With HSE06, we obtain for C23H14O3 (space group P-1) a calculated energy band gap of 3.22 eV. Calculations on Ba₂UPuO₆ (space group #87) with HSE06 yield a calculated energy band gap of 2.35 eV. With HSE06, we obtain for CaHAt₂ (space group #2) a calculated energy band gap of 4.41 eV. Calculations on V3Ru3Rh2 (space group Pmmm) with r2SCAN yield a calculated energy band gap of 0.00 eV. Calculations on Fe₄Ni₇Zn (space group #2) with r2SCAN yield a calculated energy band gap of 0.00 eV. With HSE06, we obtain for NaLaEuH₆ (space group #143) a calculated energy band gap of 1.78 eV. Calculations on Sc₃Rh₂Ga₉ (space group #71) with r2SCAN yield a calculated energy band gap of 0.00 eV. With HSE06, we obtain for SrCaAl₄O₈ (space group #44) a calculated energy band gap of 6.04 eV. Calculations on V₂SiTe₄ (space group #14) with HSE06 yield a calculated energy band gap of 1.20 eV. Calculations on Ag₂PbAuCl₈ (space group #10) with HSE06 yield a calculated energy band gap of 0.00 eV. Calculations on Sr₂Y₃Sn₄ (space group #14) with r2SCAN yield a calculated energy band gap of 0.00 eV. Calculations on FeNiRh₄ (space group #47) with HSE06 yield a calculated energy band gap of 0.00 eV. With r2SCAN+rVV10, we obtain for La₈Sb₃AsTe₄ (space group #166) a calculated energy band gap of 0.00 eV. With HSE06, we obtain for Ca₂Nb₂O₇ (space group #2) a calculated energy band gap of 5.74 eV. In experiments on Ca2Nb2O7 (phase not stated), the band gap is 4.3 eV (powder). Calculations on Cs₃BiO₃ (space group #198) with r2SCAN+rVV10 yield a calculated energy band gap of 3.56 eV. Calculations on PdAlIrO₆ (space group #163) with r2SCAN yield a calculated energy band gap of 0.00 eV. Calculations on HfCuGe (space group #139) with r2SCAN yield a calculated energy band gap of 0.00 eV. With HSE06, we obtain for Nb₁₂MoO₃₃ (space group #1) a calculated energy band gap of 3.43 eV. With HSE06, we obtain for Ta₃NbS₆ (space group #182) a calculated energy band gap of 0.43 eV. With HSE06, we obtain for Ba2Zn2SnAs4 (space group C2/m) a calculated energy band gap of 0.00 eV. Calculations on FeRhF6 (space group R-3) with HSE06 yield a calculated energy band gap of 3.07 eV. Calculations on GaGeAsS (space group #156) with r2SCAN+rVV10 yield a calculated energy band gap of 1.15 eV. Calculations on CsRbSe₂ (space group #189) with HSE06 yield a calculated energy band gap of 2.03 eV. With r2SCAN+U, we obtain for PbFeF5 (space group C2/c) a calculated energy band gap of 2.88 eV.